Simulation summary

a-InGaZnO4 obtained at a quenching rate of 270 K ps⁻¹, O atom (neighbours In at 2.05 Å (which has 5 O), In at 2.08 Å (6 O), In at 2.12 Å (6 O); 3.73 Å from the defect) at an O vacancy (charge 0; the missing O was bonded to 2 In and 1 Ga; nearest metals Ga at 1.1 Å, In at 2.0 Å, In at 3.0 Å, Zn at 3.2 Å and In at 3.6 Å) by LAK with a full core hole on r2SCAN geometries (remark: such values missed their lab check; a learned potential made the glass; includes a lasting rearrangement of the glass) -> shift in the O K-edge absorption threshold with respect to the same atom without the defect -0.96 eV, centre-of-gravity shift of the O K-edge absorption spectrum with respect to the same atom in the defect-free cell -0.02 eV
amorphous In-Ga-Zn oxide (In:Ga:Zn = 2:1:1), O atom (neighbours In at 2.09 Å (which has 5 O), In at 2.13 Å (4 O), In at 2.29 Å (6 O), In at 2.30 Å (6 O); 2.55 Å from the defect) at an O vacancy (charge +2; the missing O was bonded to 3 In; nearest metals In at 2.2 Å, In at 2.5 Å, Ga at 2.7 Å, Zn at 2.7 Å and Zn at 2.8 Å) by r2SCAN with a full core hole (remark: such values missed their lab check; a learned potential made the glass; includes a lasting rearrangement of the glass) -> shift in the O K-edge absorption threshold with respect to the same atom without the defect -0.33 eV, centre-of-gravity shift of the O K-edge absorption spectrum with respect to the same atom in the defect-free cell -0.09 eV